Within SOGGA, Ca2HfNbSe6 [P4/mmm] is found to have a reflectance at 589 nm of 36.08 %, a refractive index at 589 nm of 2.421, an extinction coefficient at 589 nm of 1.857, a refractive index at 193 nm of 1.569 and an extinction coefficient at 193 nm of 1.697.
Al2Hf6Pt [P-62m] (ε_[1-100] = +0.8%, uniaxial) was studied in MVS, where its reflectance at 589 nm equals 48.07 %, its refractive index at 589 nm equals 3.568, its extinction coefficient at 589 nm equals 2.572, its refractive index at 193 nm equals 1.653 and its extinction coefficient at 193 nm equals 1.940.
Within OFR2, Br7STa3 [Cm] (ε_[010] = -1.5%, uniaxial) is found to have a reflectance at 589 nm of 25.96 %, a refractive index at 589 nm of 3.039, an extinction coefficient at 589 nm of 0.325, a refractive index at 193 nm of 2.620 and an extinction coefficient at 193 nm of 1.372.
Hf3In [P6_3/mmc] was studied in LAK, where its reflectance at 589 nm equals 47.93 %, its refractive index at 589 nm equals 2.887, its extinction coefficient at 589 nm equals 2.659, its refractive index at 193 nm equals 1.635 and its extinction coefficient at 193 nm equals 1.977.
Cd3MnS3Se [P4/mmm] was studied in TM (remark: not the ground state), where its reflectance at 589 nm equals 29.62 %, its refractive index at 589 nm equals 3.385, its refractive index at 193 nm equals 1.496 and its extinction coefficient at 193 nm equals 1.860.
Within PBEsol, Au8NbW [P4/m] (with the lattice vectors of NbWPd8) is found to have a reflectance at 589 nm of 46.47 %, a refractive index at 589 nm of 3.704, an extinction coefficient at 589 nm of 2.356, a refractive index at 193 nm of 1.430 and an extinction coefficient at 193 nm of 2.059.
AgSc2CSn [P4/mmm] was studied in r2SCAN-L, where its reflectance at 589 nm equals 47.12 %, its refractive index at 589 nm equals 3.015, its extinction coefficient at 589 nm equals 2.586, its refractive index at 193 nm equals 1.480 and its extinction coefficient at 193 nm equals 1.889.
Within r2SCAN, trirutile Bi2MgO6 ((001) plane strained biaxially by +2%, remaining dimensions unchanged) is found to have a reflectance at 589 nm of 20.10 %, a refractive index at 589 nm of 2.499, an extinction coefficient at 589 nm of 0.518, a refractive index at 193 nm of 1.857 and an extinction coefficient at 193 nm of 0.625.
BiSbSn2Te5 [P1] was studied in r2SCAN, where its reflectance at 589 nm equals 60.88 %, its refractive index at 589 nm equals 3.928, its extinction coefficient at 589 nm equals 3.984, its refractive index at 193 nm equals 1.351 and its extinction coefficient at 193 nm equals 1.324.
Ga5Ni2RhRu2 [R-3m] (ε_[0001] = +1%, uniaxial) was studied in PBEsol, where its reflectance at 589 nm equals 47.74 %, its refractive index at 589 nm equals 2.889, its extinction coefficient at 589 nm equals 2.644, its refractive index at 193 nm equals 2.467 and its extinction coefficient at 193 nm equals 2.490.
Ga2B2N3As [P3m1] (at 6 GPa) was studied in LAK, where its reflectance at 589 nm equals 70.95 %, its refractive index at 589 nm equals 0.884, its extinction coefficient at 589 nm equals 2.937, its refractive index at 193 nm equals 1.440 and its extinction coefficient at 193 nm equals 1.746.
Experiment gives PbSiO3 (monoclinic) a refractive index of 1.961 (at 589 nm, single value). Within HSE06+BSE, PbSiO3 [Pmmn] is found to have a reflectance at 589 nm of 14.66 % and a refractive index at 589 nm of 2.241.
Within r2SCAN, AlMn4Ti [F-43m] (remark: doubtful: two programs disagree under PBEsol) is found to have a reflectance at 589 nm of 68.25 %, an extinction coefficient at 589 nm of 4.881 and an extinction coefficient at 193 nm of 2.344.
Within r2SCAN, CGe6Sn5 [P3m1] is found to have a reflectance at 589 nm of 42.39 %, a refractive index at 589 nm of 4.011, an extinction coefficient at 589 nm of 1.655, a refractive index at 193 nm of 0.806 and an extinction coefficient at 193 nm of 2.349.
Bi2PTi6 [P-62m] was studied in revTPSS, where its reflectance at 589 nm equals 49.53 %, its refractive index at 589 nm equals 2.818, its extinction coefficient at 589 nm equals 2.785, its refractive index at 193 nm equals 1.445 and its extinction coefficient at 193 nm equals 2.530.
Au2Pd6Re [C2/m] ((010) plane strained biaxially by +1%) was studied in r2SCAN, where its reflectance at 589 nm equals 68.69 %, its refractive index at 589 nm equals 2.896, its extinction coefficient at 589 nm equals 4.671, its refractive index at 193 nm equals 1.078 and its extinction coefficient at 193 nm equals 1.702.
Within r2SCAN, Cu2Se4Sr [I4_1/a] is found to have a reflectance at 589 nm of 47.19 %, a refractive index at 589 nm of 1.524, an extinction coefficient at 589 nm of 2.275, a refractive index at 193 nm of 1.727 and an extinction coefficient at 193 nm of 1.553.
Within r2SCAN, NiPt3Si8 [Pm-3m] ((110) plane strained biaxially by +2.4%, remaining dimensions unchanged) is found to have a reflectance at 589 nm of 41.75 % and an extinction coefficient at 193 nm of 2.114.
Within r2SCAN, In12Mn [Im-3] (P = 1 GPa) is found to have a reflectance at 589 nm of 85.18 %, a refractive index at 589 nm of 1.566, an extinction coefficient at 589 nm of 5.973, a refractive index at 193 nm of 0.216 and an extinction coefficient at 193 nm of 1.895.
As2Ga5N3 [I4/mmm] was studied in r2SCAN, where its reflectance at 589 nm equals 48.78 %, its refractive index at 589 nm equals 2.609, its extinction coefficient at 589 nm equals 2.711 and its refractive index at 193 nm equals 1.368.
NbNi [P4/mmm] (with the lattice vectors of NbPd) was studied in LDA, where its reflectance at 589 nm equals 58.81 %, its refractive index at 589 nm equals 2.791, its extinction coefficient at 589 nm equals 3.569, its refractive index at 193 nm equals 0.930 and its extinction coefficient at 193 nm equals 2.017.
PdPt3Sn8 [Pm-3m] was studied in TM, where its reflectance at 589 nm equals 60.70 %, its extinction coefficient at 589 nm equals 3.767 and its extinction coefficient at 193 nm equals 2.356.
Within LDA, GeSnS2Te2 [P-3m1] (on the lattice of HfSnS2Te2) is found to have a reflectance at 589 nm of 40.48 %, a refractive index at 589 nm of 2.832, an extinction coefficient at 589 nm of 2.085, a refractive index at 193 nm of 1.164 and an extinction coefficient at 193 nm of 1.912.
Within r2SCAN, CdGaMgTi [Pmmm] is found to have a reflectance at 589 nm of 48.25 %, a refractive index at 589 nm of 3.289, an extinction coefficient at 589 nm of 2.651, a refractive index at 193 nm of 0.720 and an extinction coefficient at 193 nm of 2.538.
Within HSE06, Ag3KLiNaP2 [R3m] (remark: doubtful) is found to have a reflectance at 589 nm of 34.59 % and an extinction coefficient at 589 nm of 0.931.
InNbO8P2 [C2/m] (P = 9 GPa) was studied in PBEsol (remark: doubtful: the result may have an error that comes from the set-up or the analysis), where its reflectance at 589 nm equals 7.474 %, its refractive index at 589 nm equals 1.750 and its extinction coefficient at 589 nm equals 0.054.
AlAsNi5 [P4/mmm] was studied in PBEsol, where its reflectance at 589 nm equals 65.52 %, its refractive index at 589 nm equals 2.251, its extinction coefficient at 589 nm equals 3.942, its refractive index at 193 nm equals 1.598 and its extinction coefficient at 193 nm equals 2.017.
Within MS1, stannite-type Cu2HgS4Sn is found to have a reflectance at 589 nm of 25.88 %, a refractive index at 589 nm of 2.711, an extinction coefficient at 589 nm of 0.927, a refractive index at 193 nm of 2.153 and an extinction coefficient at 193 nm of 1.528.
Within r2SCAN, NO2SrTa [Pmc2_1] (remark: doubtful: two programs disagree under PBEsol) is found to have a reflectance at 589 nm of 22.03 % and an extinction coefficient at 193 nm of 1.326.
Within LAK, PSbTi2 [P6_3/mmc] (ε_[11-20] = +1%, uniaxial) is found to have a reflectance at 589 nm of 42.55 %, a refractive index at 589 nm of 3.277, an extinction coefficient at 589 nm of 2.126, a refractive index at 193 nm of 1.726 and an extinction coefficient at 193 nm of 2.335.
IrV5 [Cmmm] was studied in BEEF-vdW, where its reflectance at 589 nm equals 59.69 %, its refractive index at 589 nm equals 3.487, its extinction coefficient at 589 nm equals 3.803, its refractive index at 193 nm equals 1.060 and its extinction coefficient at 193 nm equals 2.533.
Ag2AuCu5 [Amm2] (P = 15 GPa) was studied in PBEsol, where its reflectance at 589 nm equals 72.07 %, its extinction coefficient at 589 nm equals 3.364 and its extinction coefficient at 193 nm equals 1.466.